DFT results

a-Ge18Si24As23Se35 by r2SCAN with HSE06's shift (remark: a learned potential made the glass) → n at 1550 nm 3.106
Fe60Nb16P24 amorphous alloy by r²SCAN (remark: a learned potential made the glass) → volumetric mass density 7.218 g/cm3, mean coordination number 11.8, bond length averaged over all bonds 2.622 angstrom, energy of formation ΔE_f -0.222 eV atom⁻¹
a-Si74N9H17 (at.%, 2.329 g/cm3) by r²SCAN (remark: a learned potential made the glass) → static k value 15.9
amorphous 59HfO2·23ZrO2·10MgO·8TiO2 by r2SCAN+rVV10 (remark: a learned potential made the glass) → volumetric mass density 7.622 g/cm3, modulus of elasticity in tension 143 GPa, average number of nearest neighbors per cation 6.19, bond length averaged over all bonds 2.092 angstrom, energy of formation ΔE_f -3.62 eV atom⁻¹
amorphous 21.9In2O3·38.7MgO·32.3ZnO·7.1Ga2O3 by r²SCAN (remark: a learned potential made the glass) → static k value 12.9
amorphous Si38Al26B21Ca15 oxide by r2SCAN+rVV10 (remark: a learned potential made the glass) → bond length averaged over all bonds 1.798 angstrom, energy of formation ΔE_f -3.02 eV atom⁻¹
amorphous 45Ta2O5·45Y2O3·10Al2O3 by r2SCAN+rVV10 (remark: a learned potential made the glass) → volumetric mass density 6.660 g/cm3, modulus of elasticity in tension 112 GPa, average number of nearest neighbors per cation 6.11, bond length averaged over all bonds 2.133 angstrom, energy of formation ΔE_f -3.44 eV atom⁻¹
a-Ge35As17Te48 by r²SCAN (remark: a learned potential made the glass) → static k value 21.9